Calculated properties

When cyclo[C(C(CH2)2)CH(O)CHC(C)CHCH]* → cyclo[C(C(CH)(CH2))CH(O)CHC(C)CHCH]* + H* on Ru(0001) is calculated with optB88-vdW//rev-vdW-DF2 (remark: the same calculation in rev-vdW-DF2 missed its lab check), the activation energy from the adsorbed reactant is 1.05 eV.
When CHCHCO(a) → C2H2(a) + CO(a) on the rhodium (211) surface is calculated with RPBE//rev-vdW-DF2, the activation energy from the adsorbed reactant is 0.49 eV.
When the surface reaction CH3C(CH)O_ads → CH3C(C)O_ads + H_ads on single-crystal Mo(110) is calculated with optB88-vdW//rev-vdW-DF2 (remark: the same calculation in rev-vdW-DF2 missed its lab check), the activation energy from the adsorbed reactant is 0.73 eV.
When the surface reaction Mo(NH)F3(ads) → MoNF3(ads) + H(ads) on the Mo/N-terminated (001) plane of β-Mo2N is calculated with optB88-vdW//rev-vdW-DF2 (remark: the same calculation in rev-vdW-DF2 missed its lab check), the activation energy from the adsorbed reactant is 1.12 eV.
When the reaction CH2CH* → CH2* + CH* on Ir(211) is calculated with optB88-vdW//rev-vdW-DF2 (remark: the same calculation in rev-vdW-DF2 missed its lab check), the activation energy from the adsorbed reactant is 1.32 eV.
When the reaction N2O* → NO* + N* on Co(0001) is calculated with rev-vdW-DF2 (remark: this method missed its lab check), the activation energy from the adsorbed reactant is 0.32 eV and the transition-state energy relative to the gas-phase reactant is -0.50 eV.